Computed values

Q: What does r2SCAN give for orthorhombic InVO4?
A: The (∂Eg/∂T)_V at room temperature is -0.67 meV/K, the electron-phonon zero-point renormalization of the band gap (fixed lattice) is -471 meV and the fixed-lattice el-ph ΔEg(300 K) including ZPR is -586 meV.